Compound, Symmetry, Theory, Result
zinc-blende MgS, -, r²SCAN, highest zone-centre vibration of the computed cell 338.9 cm⁻¹
ZrTaNb2Ge2, "P4mm, no. 99", PET-OMAD-S (machine-learned potential), highest zone-centre vibration of the computed cell 289.8 cm⁻¹
LaFeMnSi2, "F222, no. 22", PET-OMat-S (machine-learned potential), highest zone-centre vibration of the computed cell 388.6 cm⁻¹
Ca2PbWO6, C2/m, HSE, highest zone-centre vibration of the computed cell 810.8 cm⁻¹
Ag3TlBi2O6, C2/m, MACE-MPA-0 (machine-learned potential), highest zone-centre vibration of the computed cell 479.4 cm⁻¹
CuAuAg4, "C2/m, no. 12", EAM (force field), highest zone-centre vibration of the computed cell 185.9 cm⁻¹
SrCa3Rh6Mg2, R3m, r²SCAN, highest zone-centre vibration of the computed cell 336.4 cm⁻¹; energy of mixing from Ca2Rh3Mg and Sr2Rh3Mg in the R-3m structure 5.296 meV/atom
TiVO4, "Pnc2, no. 30", MACE-MPA-0 (machine-learned potential), highest zone-centre vibration of the computed cell 715.1 cm⁻¹
LiAg5In2Al4Se12, "I-4, no. 82", r²SCAN, highest zone-centre vibration of the computed cell 380.1 cm⁻¹; energy of mixing from Ag3InAl2Se6 and Li3InAl2Se6 in the I-4 structure -0.691 meV/atom
CuZnHgBS4, "I-4, no. 82", HSE, highest zone-centre vibration of the computed cell 658.5 cm⁻¹
SnGe3O8, R-3, rigid-ion Morse (force field), highest zone-centre vibration of the computed cell 891.9 cm⁻¹
Cs6OS2, P-3m1, r2SCAN+D4, highest zone-centre vibration of the computed cell 244.6 cm⁻¹
InPbI2Br, "Cm, no. 8", HSE, highest zone-centre vibration of the computed cell 137.4 cm⁻¹
Li2Al2Te3Se, "C2, no. 5", HSE, highest zone-centre vibration of the computed cell 359.5 cm⁻¹; energy of mixing from LiAlSe2 and LiAlTe2 in the I-42d structure 8.448 meV/atom
HfScCo, "Ima2, no. 46", CHGNet 0.3.0 (machine-learned potential), highest zone-centre vibration of the computed cell 189.7 cm⁻¹; energy of mixing from Sc2Co and Hf2Co in the I4/mcm structure 16.67 meV/atom
La4TeSe3Cl4, "Fmm2, no. 42", SevenNet-0+D3(BJ) (machine-learned potential), highest zone-centre vibration of the computed cell 200.2 cm⁻¹
SnGe3C4, "Amm2, no. 38", SOGGA11, highest zone-centre vibration of the computed cell 792.1 cm⁻¹; energy of mixing from GeC and SnC in the P42/mnm structure 48.53 meV/atom
SnGeC2, "Cmmm, no. 65", r²SCAN, highest zone-centre vibration of the computed cell 778.6 cm⁻¹; energy of mixing from GeC and SnC in the P42/mnm structure 40.85 meV/atom
Na2MgZnSbAs, "Pmm2, no. 25", GGA-PBEsol, highest zone-centre vibration of the computed cell 265.0 cm⁻¹
NaLiCdSnS3Se, "P1, no. 1", r²SCAN, highest zone-centre vibration of the computed cell 339.4 cm⁻¹; energy of mixing from Li2CdSnS3Se and Na2CdSnS3Se in the Cm structure 9.796 meV/atom
NaIrSe2, R-3m, PET-OMAD-S (machine-learned potential), highest zone-centre vibration of the computed cell 216.5 cm⁻¹
BaMgN12, "F222, no. 22", PBEsol+D3, highest zone-centre vibration of the computed cell 2132 cm⁻¹
BeS, "P4_2/mnm, no. 136", MACE-MPA-0 (machine-learned potential), highest zone-centre vibration of the computed cell 545.3 cm⁻¹
NiPtAu2, P2/m, MACE-MPA-0 (machine-learned potential), highest zone-centre vibration of the computed cell 190.7 cm⁻¹; energy of mixing from PtAu and NiAu in the R-3m structure -11.21 meV/atom